DFT results

* low-density a-InGaZnO4 (ρ = 5.53 g/cm³), H on metal at an O vacancy holding one H (charge +1): DFT (r2SCAN) (remark: such values missed their lab check, which had only other elements; a learned potential made the glass; some sites aren't minima in HSE06; some sites include a lasting rearrangement of the glass) size of the quadrupole coupling C_Q of ²H (mean over the 6 sites where it's bonded to 1 In and 1 Ga) 0.060 MHz
* non-crystalline In-Ga oxide of metal composition In:Ga = 1:5, H on metal at an O vacancy holding one H (charge -1; with two electrons trapped on metals): DFT (r2SCAN) (remark: such values missed their lab check, which had only other elements; a learned potential made the glass; some sites include a lasting rearrangement of the glass; most sites are probably less stable than at charge +1) size of the quadrupole coupling C_Q of ²H (mean over 6 sites) 0.081 MHz, size of the quadrupole coupling C_Q of ²H (lowest of 6 sites) 0.072 MHz, size of the quadrupole coupling C_Q of ²H (highest of 6 sites) 0.096 MHz, scatter (1σ) of the size of the quadrupole coupling C_Q of ²H (over 6 sites) 0.010 MHz
* amorphous phase of In-Ga-Zn-O with 1:3:6 cation stoichiometry, hydroxyl's H at interstitial H (charge +1): HSE06 on r2SCAN geometries (remark: such values missed their lab check, which had only other elements; a learned potential made the glass; some sites aren't minima in HSE06; some sites include a lasting rearrangement of the glass) size of the quadrupole coupling C_Q of ²H (mean over the 3 sites where its O is bonded to 3 Zn) 0.195 MHz
* amorphous phase of In-Ga-Zn-O with 4:1:1 cation stoichiometry, hydroxyl's H at interstitial H (charge -1; with two electrons trapped on metals): LAK on r2SCAN geometries (remark: such values missed their lab check, which had only other elements; a learned potential made the glass; some sites may ionize in a larger cell; some sites aren't minima in HSE06; some sites include a lasting rearrangement of the glass; most sites are probably less stable than at charge +1) size of the quadrupole coupling C_Q of ²H (mean over the 4 sites where its O is bonded to 3 In) 0.248 MHz, size of the quadrupole coupling C_Q of ²H (mean over the 3 sites where its O is bonded to 1 In and 1 Ga) 0.262 MHz
* amorphous In-Ga-Zn oxide (In:Ga:Zn = 3:1:2), H on metal at an O vacancy holding one H (charge +1): HSE06 on r2SCAN geometries (remark: such values missed their lab check, which had only other elements; a learned potential made the glass; some sites aren't minima in HSE06; some sites include a lasting rearrangement of the glass) size of the quadrupole coupling C_Q of ²H (mean over the 7 sites where it's bonded to 1 In and 1 Zn) 0.051 MHz
* amorphous In-Ga-Zn oxide (In:Ga:Zn = 1:2:1), H on metal at an O vacancy holding one H (charge -1; with two electrons trapped on metals): DFT (r2SCAN) (remark: such values missed their lab check, which had only other elements; a learned potential made the glass; some sites may ionize in a larger cell; some sites aren't minima in HSE06; some sites include a lasting rearrangement of the glass; most sites are probably less stable than at charge +1) size of the quadrupole coupling C_Q of ²H (mean over 12 sites) 0.070 MHz, size of the quadrupole coupling C_Q of ²H (lowest of 12 sites) 0.029 MHz, size of the quadrupole coupling C_Q of ²H (highest of 12 sites) 0.089 MHz, scatter (1σ) of the size of the quadrupole coupling C_Q of ²H (over 12 sites) 0.018 MHz
* non-crystalline Ga-Zn oxide of metal composition Ga:Zn = 1:2, H on metal at an O vacancy holding one H (charge -1; with two electrons trapped on metals): DFT (r2SCAN) (remark: such values missed their lab check, which had only other elements; a learned potential made the glass; some sites may ionize in a larger cell; some sites include a lasting rearrangement of the glass; most sites are probably less stable than at charge +1) size of the quadrupole coupling C_Q of ²H (mean over 5 sites) 0.070 MHz, size of the quadrupole coupling C_Q of ²H (lowest of 5 sites) 0.050 MHz, size of the quadrupole coupling C_Q of ²H (highest of 5 sites) 0.089 MHz, scatter (1σ) of the size of the quadrupole coupling C_Q of ²H (over 5 sites) 0.018 MHz
* amorphous phase of In-Ga-Zn-O with 1:3:2 cation stoichiometry, hydroxyl's H at an O vacancy holding two H (charge +2): DFT (r2SCAN) (remark: such values missed their lab check, which had only other elements; a learned potential made the glass; some sites include a lasting rearrangement of the glass) size of the quadrupole coupling C_Q of ²H (mean over 6 sites) 0.249 MHz, size of the quadrupole coupling C_Q of ²H (lowest of 6 sites) 0.202 MHz, size of the quadrupole coupling C_Q of ²H (highest of 6 sites) 0.285 MHz, scatter (1σ) of the size of the quadrupole coupling C_Q of ²H (over 6 sites) 0.035 MHz
* amorphous In-Ga-Zn oxide (In:Ga:Zn = 4:2:3), H on metal at an O vacancy holding two H (charge 0): LAK on r2SCAN geometries (remark: such values missed their lab check, which had only other elements; a learned potential made the glass) size of the quadrupole coupling C_Q of ²H (mean over 10 sites) 0.062 MHz, size of the quadrupole coupling C_Q of ²H (lowest of 10 sites) 0.035 MHz, size of the quadrupole coupling C_Q of ²H (highest of 10 sites) 0.097 MHz, scatter (1σ) of the size of the quadrupole coupling C_Q of ²H (over 10 sites) 0.020 MHz
* amorphous In-Ga-Zn oxide (In:Ga:Zn = 5:1:3), H on metal at an O vacancy holding one H (charge +1): HSE06 on r2SCAN geometries (remark: such values missed their lab check, which had only other elements; a learned potential made the glass; some sites aren't minima in HSE06; some sites include a lasting rearrangement of the glass) size of the quadrupole coupling C_Q of ²H (mean over 12 sites) 0.055 MHz, size of the quadrupole coupling C_Q of ²H (lowest of 12 sites) 0.040 MHz, size of the quadrupole coupling C_Q of ²H (highest of 12 sites) 0.068 MHz, scatter (1σ) of the size of the quadrupole coupling C_Q of ²H (over 12 sites) 0.009 MHz
* amorphous phase of In-Ga-Zn-O with 2:3:1 cation stoichiometry, H on metal at an O vacancy holding one H (charge -1; with two electrons trapped on metals): DFT (r2SCAN) (remark: such values missed their lab check, which had only other elements; a learned potential made the glass; most sites may ionize in a larger cell; some sites include a lasting rearrangement of the glass; most sites are probably less stable than at charge +1) size of the quadrupole coupling C_Q of ²H (mean over 6 sites) 0.088 MHz, size of the quadrupole coupling C_Q of ²H (lowest of 6 sites) 0.070 MHz, size of the quadrupole coupling C_Q of ²H (highest of 6 sites) 0.110 MHz, scatter (1σ) of the size of the quadrupole coupling C_Q of ²H (over 6 sites) 0.015 MHz
* amorphous phase of In-Ga-Zn-O with 1:4:1 cation stoichiometry, hydroxyl's H at interstitial H (charge -1; with two electrons trapped on metals): LAK on r2SCAN geometries (remark: such values missed their lab check, which had only other elements; a learned potential made the glass; some sites may ionize in a larger cell; some sites include a lasting rearrangement of the glass; most sites are probably less stable than at charge +1) size of the quadrupole coupling C_Q of ²H (mean over 8 sites) 0.230 MHz, size of the quadrupole coupling C_Q of ²H (lowest of 8 sites) 0.198 MHz, size of the quadrupole coupling C_Q of ²H (highest of 8 sites) 0.296 MHz, scatter (1σ) of the size of the quadrupole coupling C_Q of ²H (over 8 sites) 0.041 MHz
* amorphous In-Ga-Zn oxide (In:Ga:Zn = 3:1:1), H on metal at interstitial H (charge -1): HSE06 on r2SCAN geometries (remark: such values missed their lab check, which had only other elements; a learned potential made the glass; most sites include a lasting rearrangement of the glass; most sites probably have a lower form) size of the quadrupole coupling C_Q of ²H (mean over the 4 sites where it's bonded to 1 In and 1 Zn) 0.051 MHz
* amorphous phase of In-Ga-Zn-O with 5:1:6 cation stoichiometry, H on metal at an O vacancy holding one H (charge -1; with two electrons trapped on metals): LAK on r2SCAN geometries (remark: such values missed their lab check, which had only other elements; a learned potential made the glass; most sites may ionize in a larger cell; some sites aren't minima in HSE06; some sites include a lasting rearrangement of the glass; most sites are probably less stable than at charge +1) size of the quadrupole coupling C_Q of ²H (mean over 12 sites) 0.065 MHz, size of the quadrupole coupling C_Q of ²H (lowest of 12 sites) 0.038 MHz, size of the quadrupole coupling C_Q of ²H (highest of 12 sites) 0.098 MHz, scatter (1σ) of the size of the quadrupole coupling C_Q of ²H (over 12 sites) 0.018 MHz
* amorphous In-Ga-Zn oxide (In:Ga:Zn = 2:1:1), H on metal at an O vacancy holding one H (charge -1; with two electrons trapped on metals): LAK on r2SCAN geometries (remark: such values missed their lab check, which had only other elements; a learned potential made the glass; most sites may ionize in a larger cell; some sites aren't minima in HSE06; some sites include a lasting rearrangement of the glass; most sites are probably less stable than at charge +1) size of the quadrupole coupling C_Q of ²H (mean over 17 sites) 0.061 MHz, size of the quadrupole coupling C_Q of ²H (lowest of 17 sites) 0.032 MHz, size of the quadrupole coupling C_Q of ²H (highest of 17 sites) 0.096 MHz, scatter (1σ) of the size of the quadrupole coupling C_Q of ²H (over 17 sites) 0.019 MHz, size of the quadrupole coupling C_Q of ²H (mean over the 4 sites where it's bonded to 1 In and 1 Ga) 0.066 MHz, size of the quadrupole coupling C_Q of ²H (mean over the 5 sites where it's bonded to 1 In and 1 Zn) 0.062 MHz
* In2O3 in the amorphous state, hydroxyl's H at interstitial H (charge -1; with two electrons trapped on metals): LAK on r2SCAN geometries (remark: such values missed their lab check, which had only other elements; a learned potential made the glass; most sites may ionize in a larger cell; some sites aren't minima in HSE06; most sites include a lasting rearrangement of the glass; most sites are probably less stable than at charge +1) size of the quadrupole coupling C_Q of ²H (mean over 16 sites) 0.235 MHz, size of the quadrupole coupling C_Q of ²H (lowest of 16 sites) 0.179 MHz, size of the quadrupole coupling C_Q of ²H (highest of 16 sites) 0.291 MHz, scatter (1σ) of the size of the quadrupole coupling C_Q of ²H (over 16 sites) 0.035 MHz
* amorphous phase of In-Ga-Zn-O with 2:1:2 cation stoichiometry, H on metal at an O vacancy holding two H (charge +2): LAK on r2SCAN geometries (remark: such values missed their lab check, which had only other elements; a learned potential made the glass; some sites aren't minima in HSE06) size of the quadrupole coupling C_Q of ²H (mean over 4 sites) 0.053 MHz, size of the quadrupole coupling C_Q of ²H (lowest of 4 sites) 0.031 MHz, size of the quadrupole coupling C_Q of ²H (highest of 4 sites) 0.076 MHz, scatter (1σ) of the size of the quadrupole coupling C_Q of ²H (over 4 sites) 0.021 MHz
* non-crystalline In-Zn oxide of metal composition In:Zn = 1:3, H on metal at an O vacancy holding one H (charge -1; with two electrons trapped on metals): HSE06 on r2SCAN geometries (remark: such values missed their lab check, which had only other elements; a learned potential made the glass; most sites may ionize in a larger cell; some sites include a lasting rearrangement of the glass; most sites are probably less stable than at charge +1) size of the quadrupole coupling C_Q of ²H (mean over 9 sites) 0.067 MHz, size of the quadrupole coupling C_Q of ²H (lowest of 9 sites) 0.043 MHz, size of the quadrupole coupling C_Q of ²H (highest of 9 sites) 0.084 MHz, scatter (1σ) of the size of the quadrupole coupling C_Q of ²H (over 9 sites) 0.013 MHz, size of the quadrupole coupling C_Q of ²H (mean over the 4 sites where it's bonded to 1 In and 1 Zn) 0.072 MHz, size of the quadrupole coupling C_Q of ²H (mean over the 4 sites where it's bonded to 2 Zn) 0.064 MHz
* amorphous In-Ga-Zn oxide (In:Ga:Zn = 10:1:1), H on metal at an O vacancy holding two H (charge 0): DFT (r2SCAN) (remark: such values missed their lab check, which had only other elements; a learned potential made the glass) size of the quadrupole coupling C_Q of ²H (mean over 8 sites) 0.051 MHz, size of the quadrupole coupling C_Q of ²H (lowest of 8 sites) 0.027 MHz, size of the quadrupole coupling C_Q of ²H (highest of 8 sites) 0.074 MHz, scatter (1σ) of the size of the quadrupole coupling C_Q of ²H (over 8 sites) 0.016 MHz
* non-crystalline In-Ga oxide of metal composition In:Ga = 2:1, H on metal at an O vacancy holding one H (charge +1): LAK on r2SCAN geometries (remark: such values missed their lab check, which had only other elements; a learned potential made the glass; some sites include a lasting rearrangement of the glass) size of the quadrupole coupling C_Q of ²H (mean over 5 sites) 0.058 MHz, size of the quadrupole coupling C_Q of ²H (lowest of 5 sites) 0.038 MHz, size of the quadrupole coupling C_Q of ²H (highest of 5 sites) 0.075 MHz, scatter (1σ) of the size of the quadrupole coupling C_Q of ²H (over 5 sites) 0.015 MHz
* non-crystalline In-Ga oxide of metal composition In:Ga = 1:1, H on metal at an O vacancy holding two H (charge +2): DFT (r2SCAN) (remark: such values missed their lab check, which had only other elements; a learned potential made the glass; some sites aren't minima in HSE06) size of the quadrupole coupling C_Q of ²H (mean over 4 sites) 0.075 MHz, size of the quadrupole coupling C_Q of ²H (lowest of 4 sites) 0.060 MHz, size of the quadrupole coupling C_Q of ²H (highest of 4 sites) 0.082 MHz, scatter (1σ) of the size of the quadrupole coupling C_Q of ²H (over 4 sites) 0.010 MHz
* amorphous phase of In-Ga-Zn-O with 1:1:4 cation stoichiometry, hydroxyl's H at an O vacancy holding two H (charge +2): DFT (r2SCAN) (remark: such values missed their lab check, which had only other elements; a learned potential made the glass) size of the quadrupole coupling C_Q of ²H (mean over 4 sites) 0.262 MHz, size of the quadrupole coupling C_Q of ²H (lowest of 4 sites) 0.246 MHz, size of the quadrupole coupling C_Q of ²H (highest of 4 sites) 0.273 MHz, scatter (1σ) of the size of the quadrupole coupling C_Q of ²H (over 4 sites) 0.012 MHz
* amorphous In-Zn oxide (In:Zn = 1:5), H on metal at an O vacancy holding one H (charge +1): DFT (r2SCAN) (remark: such values missed their lab check, which had only other elements; a learned potential made the glass; some sites include a lasting rearrangement of the glass) size of the quadrupole coupling C_Q of ²H (mean over 6 sites) 0.051 MHz, size of the quadrupole coupling C_Q of ²H (lowest of 6 sites) 0.043 MHz, size of the quadrupole coupling C_Q of ²H (highest of 6 sites) 0.059 MHz, scatter (1σ) of the size of the quadrupole coupling C_Q of ²H (over 6 sites) 0.007 MHz
* Ga2O3 in the amorphous state, H on metal at an O vacancy holding two H (charge +2): LAK on r2SCAN geometries (remark: such values missed their lab check, which had only other elements; a learned potential made the glass) size of the quadrupole coupling C_Q of ²H (mean over 4 sites) 0.074 MHz, size of the quadrupole coupling C_Q of ²H (lowest of 4 sites) 0.060 MHz, size of the quadrupole coupling C_Q of ²H (highest of 4 sites) 0.089 MHz, scatter (1σ) of the size of the quadrupole coupling C_Q of ²H (over 4 sites) 0.016 MHz